{"formula": "monoclinic Zn4Au2Hf3", "sg": "C2/m", "xc": "r²SCAN", "real part of the dielectric function at 633 nm": -1.4, "imaginary part of the dielectric function at 633 nm": 23}
{"formula": "cubic PtVNb6", "sg": "Pm-3", "xc": "r²SCAN", "real part of the dielectric function at 633 nm": -9.0, "imaginary part of the dielectric function at 633 nm": 36}
{"formula": "tetragonal PuPaSe4", "sg": "P4/mmm", "xc": "r2SCAN+rVV10", "real part of the dielectric function at 633 nm": 14, "imaginary part of the dielectric function at 633 nm": 12}
{"formula": "cubic ZnAuAgY", "sg": "F-43m", "xc": "r²SCAN", "real part of the dielectric function at 633 nm": -12, "imaginary part of the dielectric function at 633 nm": 7.3}
{"formula": "LaRhPdSn", "sg": "P-3m1", "xc": "r²SCAN", "real part of the dielectric function at 633 nm": -0.85, "imaginary part of the dielectric function at 633 nm": 12}
{"formula": "rhombohedral Hf3SbS8", "sg": "R-3m", "xc": "r2SCAN+rVV10", "real part of the dielectric function at 633 nm": 11, "imaginary part of the dielectric function at 633 nm": 2.8}
{"formula": "cubic Rh2La2O7", "sg": "Fd-3m", "xc": "r²SCAN", "real part of the dielectric function at 633 nm": 7.4, "imaginary part of the dielectric function at 633 nm": 0.57}
{"formula": "NiRh4Ga5", "sg": "P4/mmm", "xc": "r²SCAN", "real part of the dielectric function at 633 nm": 1.6, "imaginary part of the dielectric function at 633 nm": 14}
{"formula": "cubic RhCoMgSi", "sg": "F-43m", "xc": "r²SCAN", "real part of the dielectric function at 633 nm": -0.50, "imaginary part of the dielectric function at 633 nm": 18}
{"formula": "cubic GaZnPdSc", "sg": "F-43m", "xc": "r²SCAN", "real part of the dielectric function at 633 nm": -2.8, "imaginary part of the dielectric function at 633 nm": 20}
{"formula": "orthorhombic GaPd8Te2", "sg": "Immm", "xc": "r²SCAN", "real part of the dielectric function at 633 nm": -4.3, "imaginary part of the dielectric function at 633 nm": 22}
{"formula": "monoclinic Ga7Ag3", "sg": "C2/m", "xc": "r²SCAN", "real part of the dielectric function at 633 nm": -36, "imaginary part of the dielectric function at 633 nm": 28}
{"formula": "cubic Bi3Sr4", "sg": "I-43d", "xc": "r2SCAN+rVV10", "real part of the dielectric function at 633 nm": 9.5, "imaginary part of the dielectric function at 633 nm": 0.32}
{"formula": "orthorhombic Ga3AgSr4", "sg": "Pmm2", "xc": "r²SCAN", "real part of the dielectric function at 633 nm": -3.2, "imaginary part of the dielectric function at 633 nm": 9.9}
{"formula": "orthorhombic Al14ZnSi", "sg": "Amm2", "xc": "r²SCAN", "real part of the dielectric function at 633 nm": -61, "imaginary part of the dielectric function at 633 nm": 25}
{"formula": "TiFeRhPt", "sg": "I-4m2", "xc": "r²SCAN", "real part of the dielectric function at 633 nm": 9.0, "imaginary part of the dielectric function at 633 nm": 38}
{"formula": "triclinic AgCu3", "sg": "P-1", "xc": "r²SCAN", "real part of the dielectric function at 633 nm": -11, "imaginary part of the dielectric function at 633 nm": 6.3}
{"formula": "LaMg2Rh2", "sg": "I4/mmm", "xc": "r²SCAN", "real part of the dielectric function at 633 nm": -1.2, "imaginary part of the dielectric function at 633 nm": 21}
{"formula": "tetragonal AlAgMg4", "sg": "I422", "xc": "r²SCAN", "real part of the dielectric function at 633 nm": -26, "imaginary part of the dielectric function at 633 nm": 17}
{"formula": "monoclinic PdGeAs4", "sg": "P2_1/c", "xc": "r²SCAN", "real part of the dielectric function at 633 nm": 5.8, "imaginary part of the dielectric function at 633 nm": 31}
{"formula": "monoclinic Mo2Ta6Ti", "sg": "C2/m", "xc": "r²SCAN", "real part of the dielectric function at 633 nm": -2.2, "imaginary part of the dielectric function at 633 nm": 18}
{"formula": "Hf6VAs2", "sg": "P-62m", "xc": "r²SCAN", "real part of the dielectric function at 633 nm": -0.36, "imaginary part of the dielectric function at 633 nm": 21}
{"formula": "tetragonal Zn4Au2Ni", "sg": "I4/mmm", "xc": "r²SCAN", "real part of the dielectric function at 633 nm": -11, "imaginary part of the dielectric function at 633 nm": 9.0}
{"formula": "BaPtAs2", "sg": "P2/m", "xc": "r2SCAN+rVV10", "real part of the dielectric function at 633 nm": 3.5, "imaginary part of the dielectric function at 633 nm": 18}